crystal; system; functional; remark; result
a free-standing (111) film of 5 cation layers cut from non-polar orthorhombic (Pbcn) ZrO2; indexed on a 5.0 × 5.6 × 5.2 Å cell, bare; one-shot HSE06 on r2SCAN+rVV10 orbitals and geometries; "not checked against measurements; the Pbcn crystal isn't quite a minimum; it may have no barrier to the lower form; only metastable; the k-mesh can miss a band edge"; "ionisation energy (mean of both faces) 7.80 eV; mean electron affinity of the two faces 2.12 eV; calculated band gap (counting any surface states) 5.68 eV"
unsupported 2-cation-layer HfO2 (111) slab cleaved from the cubic Fm-3m phase; clean surface; r2SCAN+rVV10; "the same calculation in HSE06 missed its lab check; the k-mesh can miss a band edge"; ionisation potential from the bulk valence band maximum averaged over the two faces 7.01 eV
isolated slab with 5 metal-atom layers built from bulk P21/c Hf0.5Zr0.5O2 in the (111) orientation; Hf and Zr ordered on alternate planes, bare slab biaxially strained by -1.5%; one-shot HSE06 on r2SCAN+rVV10 orbitals and geometries; "not checked against measurements; the k-mesh can miss a band edge"; "ionization potential (IP) at the face with the higher vacuum level 8.01 eV; ionization potential (IP) at the face with the lower vacuum level 7.98 eV; higher-vacuum-level-side electron affinity 2.49 eV; χ (surface with lower E_vac) 2.46 eV; calculated band gap (counting any surface states) 5.52 eV"